Calculations on vacancy-ordered double perovskite HfCs2I6 with the study of doping limits (r²SCAN, against HSE06's band edges) yield a n-type doping limit below the conduction-band bottom of -0.02 eV.